1. HfIn$_2$ in No. 65: r²SCAN states at Fermi level with spin-orbit coupling 0.33 per eV per atom
2. Y$_8$GeSb$_4$Se$_3$ in No. 166: r2SCAN+rVV10 states at Fermi level with spin-orbit coupling 0.24 per eV per atom
3. Sc$_3$CBi in No. 221: r²SCAN states at Fermi level with spin-orbit coupling 0.63 per eV per atom
4. Hf$_3$V$_2$Ga$_6$ in No. 59: r²SCAN states at Fermi level with spin-orbit coupling 0.41 per eV per atom
5. BaPtAgIn in No. 160: r²SCAN states at Fermi level with spin-orbit coupling 0.51 per eV per atom
6. CaSc$_2$Pt$_2$ in No. 139: r²SCAN states at Fermi level with spin-orbit coupling 0.57 per eV per atom, cohesive energy with spin-orbit coupling 5.15 eV/atom
7. RbU2Se5 in Immm: r2SCAN+rVV10 states at Fermi level with spin-orbit coupling 0.28 per eV per atom
8. Zr3FeAl3Sn2 in P-62m: r²SCAN states at Fermi level with spin-orbit coupling 0.44 per eV per atom
9. Sr$_2$Mg$_6$IrPd in No. 225: r²SCAN states at Fermi level with spin-orbit coupling 0.46 per eV per atom
10. W$_2$TeSe$_3$ in No. 6: r2SCAN+rVV10 states at Fermi level with spin-orbit coupling 0.08 per eV per atom
11. Sc$_8$GeTe$_4$Se$_3$ in No. 166: r²SCAN states at Fermi level with spin-orbit coupling 0.53 per eV per atom
12. MgSnSb in Cm: r2SCAN+rVV10 states at Fermi level with spin-orbit coupling 0.03 per eV per atom
13. Y$_8$AsTe$_4$Se$_3$ in No. 166: r2SCAN+rVV10 states at Fermi level with spin-orbit coupling 0.36 per eV per atom
14. Tl5I6 in C2/m: r2SCAN+rVV10 states at Fermi level with spin-orbit coupling 0.52 per eV per atom
15. Rh$_7$Ir$_3$ in No. 12: r²SCAN states at Fermi level with spin-orbit coupling 1.13 per eV per atom, cohesive energy with spin-orbit coupling 5.62 eV/atom
16. Sc5Sb in P-62m: r²SCAN states at Fermi level with spin-orbit coupling 0.77 per eV per atom